polar orthorhombic (Pca21) HfO2 with Ce on 12.5% of the cation sites, (111) film at 0% biaxial strain, one quasi-random Hf28Ce4O64 cell, uniform polarization reversal with the polar and spacer layers swapping roles; r2SCAN meta-GGA (remark: not checked against measurements; another path to the same state is lower); switching barrier E_b 55.1 meV per formula unit
polar orthorhombic (Pca21) HfO2 with uncompensated vacancies on 3.12% of the O sites, (001) film at +2% biaxial strain, Hf32O62 cell, lowest unconstrained path found for polarization reversal in 32 formula units; r2SCAN+rVV10 (remark: not checked against measurements; the path passes a structure below both polar states; the saddle is unconfirmed; its saddle is one of uniform reversal; a path that begins at a vacancy wasn't tried); switching barrier E_b 34.7 meV per formula unit
wurtzite Al0.75Sc0.25N with As on 4.17% of the anion sites, stress-free, one quasi-random Al36Sc12N46As2 cell, uniform polarization reversal through the layered hexagonal structure; HSE06 on r2SCAN+rVV10 geometries (remark: not checked against measurements); switching barrier E_b 206.6 meV per formula unit
polar orthorhombic (Pca21) HfO2 with Gd on 6.25% of the cation sites and compensating vacancies on 1.56% of the O sites, (111) film at -2% biaxial strain, one quasi-random Hf30Gd2O63 cell, uniform polarization reversal with oxygen crossing the cation planes, through Pbcm; DFT-LDA (remark: not checked against measurements); switching barrier E_b 144.5 meV per formula unit; energy difference between the reversed and initial states at fixed dopant positions 8.8 meV per formula unit; spontaneous polarisation along c, taken as half the switched charge 65.6 μC/cm²
wurtzite GaN co-doped with Mg (8.33% of cation sites) and Hf (8.33% of cation sites), Ga40Mg4Hf4N48 SQS (one configuration), (0001) film strained biaxially by +2%, homogeneous +P to -P or reverse switching through the layered hexagonal structure; DFT-LDA (remark: not checked against measurements); switching barrier E_b 338.5 meV per formula unit; energy difference between the reversed and initial states at fixed dopant positions 2.0 meV per formula unit; spontaneous polarisation along c, taken as half the switched charge 119.9 μC/cm²
polar orthorhombic (Pca21) HfO2 with Y on 6.25% of the cation sites and compensating vacancies on 1.56% of the O sites, film orientation (001), +1% biaxial strain, single quasi-random Hf30Y2O63 supercell, lowest unconstrained path located for switching 32 formula units; DFT-LDA (remark: not checked against measurements; the path passes a structure below both polar states); switching barrier E_b 28.7 meV per formula unit
arsenic-substituted GaN in the wurtzite structure at an anion-site concentration of 4.17%, Ga48N46As2 cell at zero stress, most favorable ferroelectric switching path found without constraints in 48 formula units; DFT-LDA (remark: not checked against measurements); switching barrier E_b 116.7 meV per formula unit
non-centrosymmetric orthorhombic Pca21 HfO2 with Se on 1.56% of the anion positions, Hf32O63Se cell at zero stress, most favorable ferroelectric switching path found without constraints in 32 formula units; DFT-LDA (remark: not checked against measurements); switching barrier E_b 43.8 meV per formula unit